Task: estimate the ωB97X-D3(BJ) result for the homogeneous gas reaction in which CoCl₂ and Si₂H₆ swap ligands to yield CoHCl and SiH₃SiH₂Cl.
Answer: interatomic distance R(Co-H) of the newly created bond in the first product 1.57 Å, Mayer bond order of the new Co-H bond in the first product 0.96, q_Hirshfeld(Co) in product 1 0.47 e, interatomic distance R(Si-Cl) of the newly created bond in the second product 2.06 Å, MBO of the newly formed Si–Cl bond in product 2 1.11 and Hirshfeld charge of the reaction-site Si atom in the second product 0.25 e

Task: estimate the ωB97X-D3(BJ) result for the gas-phase ligand exchange Co(Me-amd)2 + AlH3 → CoH(Me-amd) + AlH2(Me-amd) (Me-amd: N,N'-dimethylacetamidinate).
Answer: interatomic distance R(Co-H) of the newly created bond in the first product 1.59 Å, Mayer bond order of the new Co-H bond in the first product 0.96, q_Hirshfeld(Co) in product 1 0.35 e, interatomic distance R(Al-N) of the newly created bond in the second product 1.93 Å, MBO of the newly formed Al–N bond in product 2 1.31 and Hirshfeld charge of the aluminum atom in the second product 0.39 e